Computed values

- FN2RbU in P4/mmm, face: (0 0 1): DFT-r2SCAN contribution of {001} to the surface area of the equilibrium crystal shape (ECS) 16 %
- FrP2Ru2 in Amm2: DFT-r2SCAN contribution of {001} to the surface area of the equilibrium crystal shape (ECS) 72 %
- Mg2S5Sc3 in I4/mmm, face: (0 0 1): r2SCAN+rVV10 contribution of {001} to the surface area of the equilibrium crystal shape (ECS) 35 %
- B2HSeV5 in I4/mcm, face: (0 0 1): DFT-r2SCAN contribution of {001} to the surface area of the equilibrium crystal shape (ECS) 31 %
- LiBaAgSnS4 in I-4, face: (0 0 1): DFT-r2SCAN contribution of {001} to the surface area of the equilibrium crystal shape (ECS) 16 %
- Hg4SSe2Te in I-42m: r2SCAN+rVV10 contribution of {001} to the surface area of the equilibrium crystal shape (ECS) 15 %
- BiOSc2 in P4/nmm: r2SCAN+rVV10 contribution of {001} to the surface area of the equilibrium crystal shape (ECS) 31 %
- HHg2Mg3Rh4 in I4/mmm, face: (0 0 1): DFT-r2SCAN contribution of {001} to the surface area of the equilibrium crystal shape (ECS) 61 %